Calculated properties

V2CO2, iron on the vanadium site in a sheet, 1 in 8 by r²SCAN (remark: doubtful) => work function φ 5.81 eV
HfVGe, (001) thin film, about 7 Å thick (on the ordered crystal's own axes), with Ga for the outermost Ge by GGA-PBE => work function φ 3.50 eV
hexagonal MgYAg(10-10) surface (P-62m, No. 189), 19.6 Å film by GGA-PBEsol => work function φ 3.28 eV
ε-Ni3N(11-20) surface, 6.9 Å film by GGA-PBEsol => work function φ 4.34 eV
ZrTiTe4 (P2/m), sheet, 2 layers by PBE+D3(BJ) => work function φ 4.88 eV
FeB-type TiSi(001) surface (Pnma, No. 62), 7.4 Å film by GGA-PBEsol => work function φ 4.12 eV
orthorhombic NiGe(010) surface, 6.9 Å film by RPBE => work function φ 4.17 eV
L12 Fe3Ni(111) surface, 4.1 Å film by revPBE => work function φ 4.56 eV
TiCoSi (Pnma), (100) surface, 6.1 Å film by GGA-PBE => work function φ 4.61 eV
Pd, (10-10) thin film, about 14 Å thick, with Ag for the outermost Pd by r²SCAN => work function φ 4.71 eV
orthorhombic PtPdZn2(001) surface (Cmcm, No. 63), 8.1 Å film by GGA-PBE => work function φ 4.55 eV
cubic VFeCoAl(110) surface (F-43m, No. 216), 5.9 Å film by LDA => work function φ 4.98 eV
orthorhombic TiAlAs(010) surface (Fdd2, No. 43), 8.9 Å film by GGA-PBE => work function φ 3.80 eV
trigonal In2AlP3(10-10) surface (P-3m1, No. 164), 13.2 Å film by GGA-PBEsol => work function φ 4.55 eV
C, phosphorus at a substitutional site in a sheet, 1.39% P by GGA-PBE (remark: doubtful) => work function φ 4.17 eV
monoclinic Sc2InN3(100) surface (C2/m, No. 12), 14.2 Å film by LDA => work function φ 4.38 eV